Computed values

Cd4MgHgSe4Te2 in Pmm2 (at 6 GPa) was studied in GGA-PBEsol, where its volume equals 27.0 Å³/atom.